Computed values

Formula, Symmetry, System, Theory, Remark, Result
NiAu2CuSn2, Immm, at 4 GPa, vdW-DF, -, density of states within about 0.2 eV of the Fermi energy 0.465 states/eV per atom
CdGaAsSe, R3m, -, HSE, -, computed band gap 0.98 eV
B2 FeSi, -, -, HSE, -, density of states within about 0.4 eV of the Fermi energy 0.061 states/eV per atom
Pt5AlSn, P4/mmm, -, r2SCAN+SOC, -, density of states within about 0.2 eV of the Fermi energy 0.454 states/eV per atom
ZnV2O6, Amm2, -1% biaxial strain in the (001) plane, r²SCAN, -, strain energy per atom 1.536 meV per atom; average in-plane stress (σxx + σyy)/2 (tensile > 0) -1.667 GPa
Sr3Hf2PbO9, P-3m1, -, r2SCAN+rVV10, -, directional harmonic mean hole mass ⟨1/mh*⟩⁻¹ 1.250 m_e
W6AlGe, Pm-3, -, GGA-PBEsol, -, formation energy per atom 0.00 eV per atom
NiB4, R-3m, -1% isotropic strain within the (0001) plane, HSE, -, computed band gap 0.00 eV
CsCl-type LuHg, Pm-3m, -, DFT-LDA, -, density of states within about 0.2 eV of the Fermi energy 0.798 states/eV per atom; ⟨vF⟩ 4.543 10⁵ m/s
BaSnWO6, P312, -, HSE, -, computed band gap 3.95 eV
In2LuAlSe4S2, P1, -, GGA-PBEsol, doubtful, mean clamped-ion dielectric constant 9.971; direction-averaged n(0) 3.158
RhPd, I41/amd, -, r²SCAN, -, lowest Γ-point phonon frequency excluding acoustic modes (imaginary reported as negative) 151.2 1/cm